DFT results

[r2SCAN] diffusion of the Si self-interstitial along the (131) twin boundary in C54 TiSi2, with a the shortest axis and c the longest (remark: not checked against measurements): energy change on moving the defect from bulk TiSi2 to the boundary (negative if energetically favourable) = -0.17 eV
[r2SCAN] diffusion of the Ti vacancy along the coincidence interface of C54 TiSi2(001) with Si-terminated 3C-SiC(111), matched at 3:7 surface cells, rotated by 10.7°, SiC strained by 1.6% and 1%, with a the shortest axis and c the longest (remark: this method missed its lab check; an idealized interface; may depend on the cell's width): energy change on moving the defect from bulk TiSi2 to the boundary (negative if energetically favourable) = -2.24 eV